First-principles data

Within DFT-r2SCAN, an extra O atom in amorphous Ru80P20 (mean over cells, at the highest saddle of the easiest endless path) (remark: a learned potential made the glass) is found to have a nearest-neighbour distance of O of 1.97 angstrom and a CN(O) of 4.7.
an excess oxygen atom in a-Ti42C17N41 (cell-averaged, highest barrier point of the easiest cell-spanning diffusion path) was studied in DFT-r2SCAN (remark: a learned potential made the glass), where its nearest-neighbour distance of O equals 1.84 angstrom and its CN(O) equals 2.7.